First-principles data

Rb4HCl3 [P4/mmm]; PET-MAD-S 1.6 (machine-learned potential) (remark: without LO-TO splitting); highest optical phonon frequency at Γ: 553 cm^-1
In4Te2SeS [Pm]; PET-MAD-S 1.6+D3(BJ) (machine-learned potential) (remark: without LO-TO splitting); highest optical phonon frequency at Γ: 259 cm^-1
HfMoN2 [P-6m2]; PET-OMat-S (machine-learned potential) (remark: without LO-TO splitting); highest optical phonon frequency at Γ: 592 cm^-1
TiSiC2 [P63mc]; GGA-PBE (remark: without LO-TO splitting); highest optical phonon frequency at Γ: 784 cm^-1